At the PBE level, the CdIn₄As₄S (112̄0) surface (R3m) (slab thickness = 8.7 Å) shows an average nearest-neighbor distance of 2.608 angstrom, a z_max − z_min of the slab's atomic positions of 7.204 angstrom and a minimum atomic pair distance r_min of 2.470 angstrom.
At the PBEsol level, ordered W₀.₅Mo₀.₅Si₂ (C2/m) shows a lattice parameter a of 8.449 angstrom, a b of 3.199 angstrom, a c-axis lattice parameter of 12.38 angstrom, a crystallographic density Dx of 8.139 g/cm³, an average nearest-neighbor distance of 2.590 angstrom and a β (conventional cell) of 106.9 degrees.
At the HSE06@PBE level, Si shows a calculated max. energy gap near EF of 1.153 eV and a calculated E_gap (HOMO-LUMO) of 1.153 eV. As measured, it has a band gap of 1.12 eV (adamantine, 300 K).
At the LDA level, the (001) surface of rutile SnO2 (P42/mnm) (8.0 Å film) shows an E_vac − E_CBM of 6.27 eV. Measurements on SnO2 (P42/mnm) find an electron affinity of 4.3 eV.
At the MEAM (force field) level, Co₆Pd (C2/m) shows an arithmetic mean of the Voigt and Reuss shear moduli of 102.9 GPa and a modulus of elasticity (Hill average) of 269.4 GPa.
According to HSE06@PBE, scotlandite (PbSO₃) has a calculated minimum direct band gap of 4.432 eV.
According to WC, the (11-20) surface of MgCd2SeTe2 (P3m1) (4.5 Å film) has an E_vac − E_CBM of 3.27 eV.
At the PBE level, the TaGa₂Al (100) surface (I4̄m2) (slab thickness = 5.7 Å) shows a density of electronic states g(E) within roughly 0.2 eV on either side of the Fermi level of 0.710 states/eV per atom.
At the PBEsol level, the (001) surface of CoWP (Pnma) (10.0 Å film) shows a γ_surf of 2.80 J/m^2.
According to PBEsol, the beta-GaAlO₃ (001) surface (slab thickness = 11.1 Å) has an E_vac − E_CBM of 4.82 eV.
At the PBE level, a neutral O monovacancy (site 1 of 2) in KTaO₃ (P4/mmm) ((001) biaxial strain ε = -1%, 30-atom cell, relative to the pure elements) shows a formation energy E_f of 6.09 eV.
At the LDA level, a nanosheet of AgP₂SbSe₆ (C2) (2-layer-thick film) shows an E_vac − E_VBM of 5.65 eV.
According to PBEsol, a (101) film of TiSb2 (about 11 Å thick, with Pb for the outermost Sb) has a work function Φ of 3.98 eV.
At the r2SCAN level, a neutral Se-on-S antisite (site 2 of 2) in Mg2SSe (R3m) (32-atom cell) shows an average outward breathing displacement of the defect's nearest neighbours of 0.081 angstrom and a maximum host-atom displacement of 0.107 angstrom.
According to r2SCAN, the AuCuSb (010) surface (Pmm2) (slab thickness = 6.3 Å) has a work function Φ of 4.66 eV.
According to WC, TiVP₄O₁₄ (P1) has a magnetic moment per atom of 0.05 μB/atom.
At the PBE level, the (111) surface of Cu2O (Pn-3m) (9.8 Å film) (remark: doubtful: it includes the strain energy of another functional's geometry) shows a γ_surf of 0.71 J/m^2.
According to PET-MAD-S 1.6 (machine-learned potential), Ga5AlP2NAs3 (Pm) has a formation energy per atom of -0.39 eV atom⁻¹.
At the PBE level, La₅Y₃O₈H₈ (P4̄m2) shows a formation energy per atom of -2.22 eV atom⁻¹.
At the PBE level, a (110) slab of AgCuAl₂ (ca. 8 Å thick, outermost silver exchanged for nickel) (remark: doubtful) shows a density of electronic states g(E) within roughly 0.2 eV on either side of the Fermi level of 0.427 states/eV per atom.
At the PBEsol level, VNbO₄ (Cmmm) shows a magnetic moment per atom of 0.30 μB/atom.
At the MACE-MPA-0 (machine-learned potential) level, Ga₃Sc₂AlN₆ (P31m) shows a formation energy per atom of -1.04 eV atom⁻¹.
According to PET-MAD-S 1.6 (machine-learned potential), Sr₂N (R3̄m) has a formation energy per atom of -0.70 eV atom⁻¹.
At the PBEsol level, a neutral In vacancy (site 1 of 6) in In6GaAs7 (P1) (28-atom cell) shows an average outward breathing displacement of the defect's nearest neighbours of -0.427 angstrom and a maximum host-atom displacement of 0.497 angstrom.
At the SevenNet-l3i5 (machine-learned potential) level, Ti₂TaNbNi₄Al₈ (Fmm2) shows an average volume per atom of 14.3 Å^3/atom.
According to PBEsol, the L12 Fe₃Ni (111) surface (Pm3̄m) (slab thickness = 8.0 Å) (remark: doubtful) has a magnetic moment per atom of 2.14 μB/atom.
According to MACE-MPA-0 (machine-learned potential), ordered Ta₀.₆Nb₀.₄ (C2/m) (remark: without LO-TO splitting) has a maximum zone-center phonon frequency (no LO-TO splitting) of 186 1/cm.
At the PBEsol level, TaGeSi (P3₂12) shows a lattice parameter a of 4.856 angstrom, a c-axis lattice parameter of 6.653 angstrom, a crystallographic density Dx of 10.33 g/cm³, an average nearest-neighbor distance of 2.612 angstrom and a minimum atomic pair distance r_min of 2.602 angstrom.
At the MACE-MPA-0+D3(BJ) (machine-learned potential) level, SnGe2S4O2 (P1) shows a formation energy per atom of -0.76 eV atom⁻¹.
At the PBE level, the AgPdMn₂As₂ (001) surface (P4̄m2) (slab thickness = 19.5 Å) (remark: not the ground state) shows a work function Φ of 4.06 eV.
At the revPBE level, ZnGePAs (R3m) shows a density of electronic states g(E) within roughly 0.4 eV on either side of the Fermi level of 0.235 states/eV per atom.
According to r²SCANh, a Ge atom occupying a N lattice site (next to 3 Al and 1 Sc) in ordered Sc₀.₅Al₀.₅N (P3m1) (1 in every 18 substituted) (remark: doubtful) has a calculated max. energy gap near EF of 1.327 eV.